Q: What does r2SCAN give for HfBCl in P$\bar{3}$m1?
A: The volume per atom is 15.7 A^3/atom.

Task: estimate the PBEsol result for Sc$_{2}$RhH$_{3}$ in Immm.
Answer: density ρ 5.24 g cm⁻³ and total DOS at the Fermi energy 0.33 per eV per atom

Task: estimate the r2SCAN+rVV10 result for ScAlN$_{2}$ in P3m1.
Answer: density ρ 3.70 g cm⁻³, E$_{compound}$ − E$_{competing}$ phases 220 meV atom⁻¹ and cohesion energy 6.14 eV per atom

Q: What does G0W0 from r2SCAN (with r2SCAN's spin-orbit coupling added) give for CaSbS$_{2}$I in C2/m?
A: The computed lowest direct energy gap at the G0W0 level including spin–orbit interaction is 2.23 eV and the computed G0W0+SOC direct–fundamental gap difference is 0.03 eV.